compound & symmetry & case & theory & remark & ¹¹¹Cd isotropic hyperfine coupling constant [MHz] & axial hyperfine parameter b of ¹¹¹Cd (defined by A∥ = a + 2b) [MHz] \\
\hline
wurtzite gallium nitride & P6_3mc, no. 186 & nearest-neighbor In_Ga–Cd_Ga pair, charge 0, spin 1/2, about Cs symmetry, nucleus: Cd with 4 N at 2.14 to 2.25 Å, part of the defect, 2.25 Å from the atom with the most spin & hybrid DFT (HSE06) & the isotropic part lacks core polarization & 443 & -48.0 \\
wurtzite aluminum nitride & - & Cd_Al, charge +1, spin 1, about C1 symmetry, nucleus: Cd with 4 N at 2.08 to 2.23 Å, part of the defect, 2.2 Å from the atom with the most spin & DD-PBE0 on HSE06 geometries & the isotropic part lacks core polarization & 516 & 25.9 \\
rutile germanium dioxide & P4_2/mnm, no. 136 & Cd_Ge, charge -1, spin 1/2, about D2h symmetry, nucleus: Cd with 6 O at 2.07 to 2.11 Å, part of the defect and with the most spin & PBEsol on HSE06 geometries & the isotropic part lacks core polarization & 187 & 82.8 \\
alpha-quartz silica & P3_221, no. 154 & Cd_Si, charge -1, spin 1/2, about C1 symmetry, nucleus: Cd with 4 O at 2.03 to 2.40 Å, part of the defect, 2.4 Å from the atom with the most spin & PBEsol on HSE06 geometries & the isotropic part lacks core polarization & 76.9 & 7.49 \\